DFT results

compound, case, theory, remark, result
gas-phase reaction HfCpCl3 + HOSiH2OSiH2OH → Hf(OSiH2OSiH2OH)CpCl2 + HCl, second reactant: a molecular model of a pair of neighbouring silanols; surface modeled: silica, transition-state theory with Eckart tunneling on PBE0-D3(BJ)//ωB97X-D3(BJ), "not checked against measurements; a proton relay through the neighboring OH wasn't searched, and can be far lower; another of the model's groups binds in the highest saddle, which may lie too low; overstated, as the saddle lies below the reactants", "log10 of the rate constant in cm³ molecule⁻¹ s⁻¹ (100 °C, high-pressure limit) -14.4; log10 of the rate constant in cm³ molecule⁻¹ s⁻¹ (200 °C, high-pressure limit) -15.1; log10 of the rate constant in cm³ molecule⁻¹ s⁻¹ (300 °C, high-pressure limit) -15.6; log10 of the rate constant in cm³ molecule⁻¹ s⁻¹ (400 °C, high-pressure limit) -15.8"
vapor-phase ligand metathesis of TiBr4 with SiH2Cl2 giving TiBr3Cl and SiH2BrCl, -, transition-state theory with Eckart tunneling on PBE0-D3(BJ)//ωB97X-D3(BJ), not checked against measurements, "log10 of the rate constant in cm³ molecule⁻¹ s⁻¹ (100 °C, high-pressure limit) -28.0; log10 of the rate constant in cm³ molecule⁻¹ s⁻¹ (200 °C, high-pressure limit) -25.1; log10 of the rate constant in cm³ molecule⁻¹ s⁻¹ (300 °C, high-pressure limit) -23.2; log10 of the rate constant in cm³ molecule⁻¹ s⁻¹ (400 °C, high-pressure limit) -21.8"
gas-phase reaction MoH2Cp2 + SiH3OH → MoH(OSiH3)Cp2 + H2, "second reactant: a molecular model of a lone silanol, in its smallest model; surface modeled: silica", transition-state theory with Eckart tunneling on ωB97M-V//ωB97X-D3(BJ), not checked against measurements, "log10 of the rate constant in cm³ molecule⁻¹ s⁻¹ (100 °C, high-pressure limit) -39.7; log10 of the rate constant in cm³ molecule⁻¹ s⁻¹ (200 °C, high-pressure limit) -34.4; log10 of the rate constant in cm³ molecule⁻¹ s⁻¹ (300 °C, high-pressure limit) -30.8; log10 of the rate constant in cm³ molecule⁻¹ s⁻¹ (400 °C, high-pressure limit) -28.3"
oxidative addition MoCl4(g) + SiH4(g) → MoH(SiH3)Cl4(g), -, transition-state theory with Eckart tunneling on ωB97M-V//ωB97X-D3(BJ), "this method missed its lab check on rates; part of the path wasn't followed, so the barrier may be higher; needs a change of spin, so may be far slower; may be far slower at low pressure; a path in another spin may be far faster", "log10 of the rate constant in cm³ molecule⁻¹ s⁻¹ (100 °C, singlet path, high-pressure limit) -33.5; log10 of the rate constant in cm³ molecule⁻¹ s⁻¹ (200 °C, singlet path, high-pressure limit) -29.2; log10 of the rate constant in cm³ molecule⁻¹ s⁻¹ (300 °C, singlet path, high-pressure limit) -26.4; log10 of the rate constant in cm³ molecule⁻¹ s⁻¹ (400 °C, singlet path, high-pressure limit) -24.4"
gas-phase abstraction Ir(acac)(cod) + H → Ir(CH3C(O)CHC(CH2)O)(cod) + H2, "acac: acetylacetonate, cod: 1,5-cyclooctadiene", transition-state theory with Eckart tunneling on r2SCAN-D4//ωB97X-D3(BJ), not checked against measurements, "log10 of the rate constant in cm³ molecule⁻¹ s⁻¹ (100 °C, high-pressure limit) -10.9; log10 of the rate constant in cm³ molecule⁻¹ s⁻¹ (200 °C, high-pressure limit) -10.8; log10 of the rate constant in cm³ molecule⁻¹ s⁻¹ (300 °C, high-pressure limit) -10.7; log10 of the rate constant in cm³ molecule⁻¹ s⁻¹ (400 °C, high-pressure limit) -10.7"
bimolecular gas-phase addition step H2 + MoO2Br2 → MoH(O)(OH)Br2, -, transition-state theory with Eckart tunneling on r2SCAN-D4//ωB97X-D3(BJ), not checked against measurements; may be far slower at low pressure, "log10 of the rate constant in cm³ molecule⁻¹ s⁻¹ (100 °C, high-pressure limit) -34.4; log10 of the rate constant in cm³ molecule⁻¹ s⁻¹ (200 °C, high-pressure limit) -29.9; log10 of the rate constant in cm³ molecule⁻¹ s⁻¹ (300 °C, high-pressure limit) -26.8; log10 of the rate constant in cm³ molecule⁻¹ s⁻¹ (400 °C, high-pressure limit) -24.6"
gas-phase abstraction reaction of SiH2Cl2 with CF3 to give SiHCl2 and CHF3, -, transition-state theory with Eckart tunneling on r2SCAN-D4//ωB97X-D3(BJ), -, "log10 of the rate constant in cm³ molecule⁻¹ s⁻¹ (100 °C, high-pressure limit) -14.0; log10 of the rate constant in cm³ molecule⁻¹ s⁻¹ (200 °C, high-pressure limit) -13.8; log10 of the rate constant in cm³ molecule⁻¹ s⁻¹ (300 °C, high-pressure limit) -13.7; log10 of the rate constant in cm³ molecule⁻¹ s⁻¹ (400 °C, high-pressure limit) -13.6"
gas-phase reaction Ru(C2H5)Cp(CO)2 + Si(OH)(NH2)3 → Ru(OSi(NH2)3)(C2H5)(CO)2 + CpH, second reactant: a molecular model of a silanol on nitride; surface modeled: silicon nitride, transition-state theory with Eckart tunneling on ωB97M-V//ωB97X-D3(BJ), "not checked against measurements; another of the model's groups binds in the highest saddle, which may lie too low; part of the path wasn't followed, so the barrier may be higher", "log10 of the rate constant in cm³ molecule⁻¹ s⁻¹ (100 °C, high-pressure limit) -29.1; log10 of the rate constant in cm³ molecule⁻¹ s⁻¹ (200 °C, high-pressure limit) -26.6; log10 of the rate constant in cm³ molecule⁻¹ s⁻¹ (300 °C, high-pressure limit) -25.0; log10 of the rate constant in cm³ molecule⁻¹ s⁻¹ (400 °C, high-pressure limit) -23.8"